PBEsol+DMFT run on palladium(II) bromide (space group No. 205) finished: long-time d-shell moment in the paramagnet (maximum over sites) = 0.152 μB, instantaneous d-shell moment (maximum over sites) = 0.962 μB, quasiparticle mass renormalisation = 1.216
PBEsol+DMFT run on BaSrCo4P8 (space group No. 123) finished: long-time d-shell moment in the paramagnet (maximum over sites) = 0.180 μB, instantaneous d-shell moment (maximum over sites) = 1.356 μB, quasiparticle mass renormalisation = 1.275
PBEsol+DMFT run on TaVGe (space group No. 74), uniaxial [100] strain of -2.4% finished: long-time d-shell moment in the paramagnet (maximum over sites) = 0.205 μB, instantaneous d-shell moment (maximum over sites) = 1.836 μB, quasiparticle mass renormalisation = 1.146
PBEsol+DMFT run on Ti2V2CN3 (space group Cmmm), +3.6% uniaxial strain along [001], other dimensions held finished: long-time d-shell moment in the paramagnet (maximum over sites) = 0.399 μB, instantaneous d-shell moment (maximum over sites) = 1.816 μB, quasiparticle mass renormalisation = 1.438
PBEsol+DMFT run on Rh3Ni2 (space group R-3m) finished: long-time d-shell moment in the paramagnet (maximum over sites) = 0.329 μB, instantaneous d-shell moment (maximum over sites) = 1.312 μB, quasiparticle mass renormalisation = 1.741
PBEsol+DMFT run on TiCoIrCu (space group No. 93), in the TiCoIrAl lattice finished: long-time d-shell moment in the paramagnet (maximum over sites) = 0.586 μB, instantaneous d-shell moment (maximum over sites) = 1.578 μB, quasiparticle mass renormalisation = 1.655
PBEsol+DMFT run on CaCrRh2 (space group No. 123), under 3 GPa pressure finished: long-time d-shell moment in the paramagnet (maximum over sites) = 2.324 μB, instantaneous d-shell moment (maximum over sites) = 2.914 μB
PBEsol+DMFT run on MgMnRu2 (space group R-3m) finished: long-time d-shell moment in the paramagnet (maximum over sites) = 2.696 μB, instantaneous d-shell moment (maximum over sites) = 3.088 μB
PBEsol+DMFT run on triiron boride (space group No. 62), +1% (010) biaxial strain finished: long-time d-shell moment in the paramagnet (maximum over sites) = 1.333 μB, instantaneous d-shell moment (maximum over sites) = 2.139 μB, quasiparticle mass renormalisation = 2.441
PBEsol+DMFT run on V4CrSe4 (space group No. 87), in the V4CrTe4 lattice finished: long-time d-shell moment in the paramagnet (maximum over sites) = 0.130 μB, instantaneous d-shell moment (maximum over sites) = 1.801 μB
PBEsol+DMFT run on RuIrO4 (space group No. 31), +2.4% (001) biaxial strain finished: long-time d-shell moment in the paramagnet (maximum over sites) = 0.389 μB, instantaneous d-shell moment (maximum over sites) = 1.531 μB, quasiparticle mass renormalisation = 1.232
PBEsol+DMFT run on FePt2Zn (space group No. 123) finished: long-time d-shell moment in the paramagnet (maximum over sites) = 2.707 μB, instantaneous d-shell moment (maximum over sites) = 2.890 μB
PBEsol+DMFT run on FeCoPd (space group No. 62) finished: long-time d-shell moment in the paramagnet (maximum over sites) = 2.410 μB, instantaneous d-shell moment (maximum over sites) = 2.700 μB
PBEsol+DMFT run on CuTi2Sb3 (space group No. 115) finished: long-time d-shell moment in the paramagnet (maximum over sites) = 0.245 μB, instantaneous d-shell moment (maximum over sites) = 1.665 μB, quasiparticle mass renormalisation = 1.210
PBEsol+DMFT run on Ru2RhNi2Ga5 (space group No. 166), uniaxial [0001] strain of +0.5% finished: long-time d-shell moment in the paramagnet (maximum over sites) = 0.076 μB, instantaneous d-shell moment (maximum over sites) = 1.433 μB, quasiparticle mass renormalisation = 1.196
PBEsol+DMFT run on TiMnTe4 (space group C2/m), +1.6% biaxial strain in the (100) plane, other dimensions held finished: long-time d-shell moment in the paramagnet (maximum over sites) = 3.467 μB, instantaneous d-shell moment (maximum over sites) = 3.639 μB
PBEsol+DMFT run on Pd8SbP2 (space group No. 12) finished: long-time d-shell moment in the paramagnet (maximum over sites) = 0.012 μB, instantaneous d-shell moment (maximum over sites) = 0.739 μB, quasiparticle mass renormalisation = 1.036
PBEsol+DMFT run on Sr2Y2CuAgO8 (space group No. 38) (remark: doubtful: the run may have ended in a false, metastable or unconverged electronic or spin state) finished: long-time d-shell moment in the paramagnet (maximum over sites) = 0.005 μB, instantaneous d-shell moment (maximum over sites) = 0.428 μB
PBEsol+DMFT run on YLuTi2O6 (space group No. 164) finished: long-time d-shell moment in the paramagnet (maximum over sites) = 0.577 μB, instantaneous d-shell moment (maximum over sites) = 1.358 μB, quasiparticle mass renormalisation = 2.062
PBEsol+DMFT run on MnCo2Ni9 (space group I4/mmm), I4/mmm order with 56% unlike pairs finished: long-time d-shell moment in the paramagnet (maximum over sites) = 3.520 μB, instantaneous d-shell moment (maximum over sites) = 3.681 μB
PBEsol+DMFT run on Fe2PdAl2B2 (space group No. 65), -2.4% (001) biaxial strain, out-of-plane dimension fixed finished: long-time d-shell moment in the paramagnet (maximum over sites) = 0.632 μB, instantaneous d-shell moment (maximum over sites) = 1.742 μB, quasiparticle mass renormalisation = 2.002
PBEsol+DMFT run on W2MoCrN4 (space group No. 187) finished: long-time d-shell moment in the paramagnet (maximum over sites) = 0.803 μB, instantaneous d-shell moment (maximum over sites) = 2.067 μB, quasiparticle mass renormalisation = 1.427
PBEsol+DMFT run on Hf2MnAu9 (space group P4/mmm) finished: long-time d-shell moment in the paramagnet (maximum over sites) = 3.760 μB, instantaneous d-shell moment (maximum over sites) = 3.818 μB
PBEsol+DMFT run on NbIrSi (space group No. 74) finished: long-time d-shell moment in the paramagnet (maximum over sites) = 0.105 μB, instantaneous d-shell moment (maximum over sites) = 1.732 μB, quasiparticle mass renormalisation = 1.085
PBEsol+DMFT run on Mg2FeTaN4 (space group P2/m) (remark: not the ground state) finished: long-time d-shell moment in the paramagnet (maximum over sites) = 1.009 μB, instantaneous d-shell moment (maximum over sites) = 1.673 μB, quasiparticle mass renormalisation = 3.533
PBEsol+DMFT run on TcF6 (space group R-3), at 1 GPa finished: long-time d-shell moment in the paramagnet (maximum over sites) = 0.853 μB, instantaneous d-shell moment (maximum over sites) = 1.645 μB
PBEsol+DMFT run on Ti4O5 (space group No. 87) finished: long-time d-shell moment in the paramagnet (maximum over sites) = 0.167 μB, instantaneous d-shell moment (maximum over sites) = 1.433 μB, quasiparticle mass renormalisation = 1.362
PBEsol+DMFT run on Mn3Co4Pt (space group P-4m2) finished: long-time d-shell moment in the paramagnet (maximum over sites) = 3.576 μB, instantaneous d-shell moment (maximum over sites) = 3.737 μB
PBEsol+DMFT run on BaCrS2 (space group P4/nmm) finished: long-time d-shell moment in the paramagnet (maximum over sites) = 3.739 μB, instantaneous d-shell moment (maximum over sites) = 3.888 μB
PBEsol+DMFT run on Co3CuSe4S4 (space group No. 12), +4.5% shear deformation between [010] and [100] finished: long-time d-shell moment in the paramagnet (maximum over sites) = 0.202 μB, instantaneous d-shell moment (maximum over sites) = 1.369 μB, quasiparticle mass renormalisation = 1.182
PBEsol+DMFT run on Pb2TcO4 (space group No. 139) finished: long-time d-shell moment in the paramagnet (maximum over sites) = 1.273 μB, instantaneous d-shell moment (maximum over sites) = 2.085 μB, quasiparticle mass renormalisation = 2.748
PBEsol+DMFT run on Sc3Fe2Ru6Ni (space group No. 166) finished: long-time d-shell moment in the paramagnet (maximum over sites) = 1.364 μB, instantaneous d-shell moment (maximum over sites) = 2.163 μB, quasiparticle mass renormalisation = 2.090